{"compound": "monoclinic ZrO2", "space_group": "P21/c", "system": "Nb on Zr's site next to a vacancy of O, charge 0, spin 1/2, on the O site with 4 Zr at a mean 2.21 Å, about C1 symmetry, nucleus: Zr with 6 O at 2.04 to 2.25 Å, 3.46 Å from the atom with the most spin", "method": "PBEsol on HSE06 geometries", "remark": "hardly checked against measurements for such a metal; the isotropic part lacks core polarization", "b(⁹¹Zr) (axial hf coupling, A∥ = a + 2b) [MHz]": -1.45}
{"compound": "HfZrO₄", "space_group": "Pc, monoclinic", "system": "tungsten–lanthanum defect pair (WHf–LaZr), polar orthorhombic phase, Hf and Zr in alternate (001) planes, charge 0, spin 1/2, about C1 symmetry, nucleus: Zr with 7 O at 2.03 to 2.26 Å, 3.46 Å from the atom with the most spin", "method": "DD-PBE0 on HSE06 geometries", "remark": "hardly checked against measurements for such a metal; the isotropic part lacks core polarization", "b(⁹¹Zr) (axial hf coupling, A∥ = a + 2b) [MHz]": -0.67}